DFT results

crystal & symmetry & case & functional & remark & result \\
\hline
ZnNi$_{3}$O$_{4}$ & R$\bar{3}$m & - & vdW-DF & doubtful: it includes the strain energy of another functional's geometry & formation energy -1.0 eV per atom \\
Ag$_{2}$Cu$_{3}$AuSn$_{2}$ & Pm & - & DFT (PBE) & - & volume 17 Å³ per atom \\
B20 CoGe & P213 & at 4 GPa & DFT-LDA & without LO-TO splitting & highest zone-center phonon frequency 313 cm⁻¹ \\
BPO4 & I222 & +1.5% uniaxial strain along [100] & HSE06@PBE & - & theoretical smallest direct gap 8.127 eV \\
CrS2 & P-3m1 & +2.4% uniaxial strain along [1-100] & DFT-LDA & - & net magnetic moment 0.7 μB per atom \\
TaNbSe$_{2}$S$_{2}$I$_{4}$ & - & isolated sheet, uniaxial strain of +3% in the sheet plane, transverse to the shortest primitive vector, no Poisson relaxation & DFT (PBEsol) & - & ionization potential 5.1 eV \\
ScInN2 & R-3m & -2% biaxial strain in the (0001) plane & r2SCAN meta-GGA & - & theoretical smallest direct gap 2.900 eV \\
RuCo2NiSi8 & P4/mmm & - & DFT (PBE) & - & formation energy -0.4 eV per atom \\
Sb$_{2}$SeTe$_{2}$ & - & isolated sheet, biaxial strain ε$_{∥}$ = +2% & HSE06@PBE & - & theoretical band gap 1.0 eV \\
TaMo$_{3}$As$_{4}$ & P$\bar{6}$m2 & - & PET-MAD-S 1.6 (machine-learned potential) & - & elastic constant C44 155.8 GPa; Poisson's ratio (Hill average) 0.212; longitudinal speed of sound in a polycrystal 5.870 km/s; transverse speed of sound in a polycrystal 3.548 km/s; elastic Debye temperature 458.7 K \\
CuAlAsCl & R3m & - & PBE+D3(BJ) & doubtful & density of states within about 0.2 eV of the Fermi level 0.176 states/eV per atom; mean Fermi velocity 8.172 10⁵ m/s \\
willemite-II Si3N4 & I-43d & - & revPBE+D3(BJ) & doubtful: it includes the strain energy of another functional's geometry & energy relative to the P31c structure 50.91 meV/atom \\
HfTiTaN3 & P-3m1 & - & r2SCAN meta-GGA & - & volume 11 Å³ per atom \\
magnesium nitride chloride (Mg$_{2}$NCl) & R$\bar{3}$m & +3% [11$\bar{2}$0]/[1$\bar{1}$00] shear strain & DFT-LDA & doubtful & hole mass (harmonic mean over directions) 0.661 m_e \\
ordered Co$_{2}$Si$_{0.75}$Ge$_{0.25}$ & Pm & +1.5% biaxial strain parallel to (001) & MACE-MPA-0 (machine-learned potential) & - & volume 11 Å³ per atom \\
Hg$_{6}$S$_{5}$Se & P$\bar{3}$m1 & - & DFT (PBE) & doubtful & density of states within about 0.4 eV of the Fermi level 0.312 states/eV per atom \\